DFT results

## Zn2HfTiN4 in Pc
r²SCAN results
volume per atom: 12.7 Å³ per atom

## YScH2O2 in I-42d
an optimally tuned hybrid (PBE-based, with a spin-orbit correction) results
calculated direct–fundamental bandgap difference (optimally tuned hybrid functional): 0.33 eV

## rhombohedral YMoB2O6 in No. 148
r²SCAN results
volume per atom: 10.9 Å³ per atom

## BeRh2O4 in Fd-3m
r²SCAN results
volume per atom: 9.6 Å³ per atom